trisilylamine adsorbed on a free monolayer of WSe2, coverage 0.66 per nm², intact by r2SCAN+rVV10 => shortest non-bonded adsorbate Si to surface Se distance 4.01 Å